Compound; Symmetry; Method; Upper edge of the occupied d band [eV]
vulcanite CuTe; Pmmn; r2SCAN+rVV10; -1.67
CsCl-type CuSc; -; r2SCAN+rVV10; -0.27